First-principles data

- reaction ReF2(g) + e⁻ → ReF(g) + F⁻(g): PBE0-D3(BJ)//ωB97X-D3(BJ) (remark: not checked against measurements; a ground state's spin is unsure) minimum energy thermochemically required for the reaction at 0 K 2.23 eV
- gas-phase ion-pair formation e⁻ + TaCl3(OtBu) → TaCl2(OtBu)⁺ + Cl⁻ + e⁻: B2GP-PLYP-D3(BJ)//ωB97X-D3(BJ) (remark: not checked against measurements) minimum energy thermochemically required for the reaction at 0 K 7.36 eV
- the gas-phase dissociative ionization e⁻ + C2F3Cl → CFClCF⁺ + F + 2 e⁻, parent molecule: chlorotrifluoroethylene: CCSD(T)//ωB97X-D3(BJ) (remark: a ground state's spin is unsure) minimum energy thermochemically required for the reaction at 0 K 15.24 eV
- electron-impact fragmentation of SnO(OH) gas into the cation Sn(OH)⁺ and the atomic anion O⁻: B2GP-PLYP-D3(BJ)//ωB97X-D3(BJ) (remark: not checked against measurements) minimum energy thermochemically required for the reaction at 0 K 8.74 eV
- reaction MnH(g) + e⁻ → Mn⁺(g) + H⁻(g) + e⁻: r²SCAN-D4//ωB97X-D3(BJ) (remark: not checked against measurements; a ground state's spin is unsure) minimum energy thermochemically required for the reaction at 0 K 8.31 eV
- OH⁻ formation from gaseous P(OH)3 by electron-induced ion-pair dissociation, leaving P(OH)2⁺: B2GP-PLYP-D3(BJ)//ωB97X-D3(BJ) (remark: not checked against measurements) minimum energy thermochemically required for the reaction at 0 K 9.80 eV
- the gas-phase dissociative electron attachment e⁻ + AsBr2 → AsBr⁻ + Br: PBE0-D3(BJ)//ωB97X-D3(BJ) (remark: not checked against measurements) minimum energy thermochemically required for the reaction at 0 K 1.34 eV
- the gas-phase dissociative ionization e⁻ + XeF2 → XeF + F⁺ + 2 e⁻: B2GP-PLYP-D3(BJ)//ωB97X-D3(BJ) (remark: not checked against measurements) minimum energy thermochemically required for the reaction at 0 K 19.71 eV
- gas-phase EI fragmentation pathway HfCl(NH3) + e⁻ → Hf(NH3) + Cl⁺ + 2e⁻: r²SCAN-D4//ωB97X-D3(BJ) (remark: not checked against measurements) minimum energy thermochemically required for the reaction at 0 K 18.62 eV
- gas-phase dissociative ionization e⁻ + Se(NH2)(OiPr) → Se(OiPr)⁺ + NH2 + 2 e⁻: r²SCAN-D4//ωB97X-D3(BJ) (remark: not checked against measurements) minimum energy thermochemically required for the reaction at 0 K 10.66 eV
- reaction CoOCl2(g) + e⁻ → CoCl2⁺(g) + O(g) + 2e⁻: ωB97M-V//ωB97X-D3(BJ) (remark: not checked against measurements; unsure, as CCSD(T) disagrees) minimum energy thermochemically required for the reaction at 0 K 12.11 eV
- gas-phase ion-pair formation e⁻ + Al(nBu)Cl2 → AlCl2⁻ + nBu⁺ (rearranged) + e⁻: PBE0-D3(BJ)//ωB97X-D3(BJ) (remark: not checked against measurements) minimum energy thermochemically required for the reaction at 0 K 8.11 eV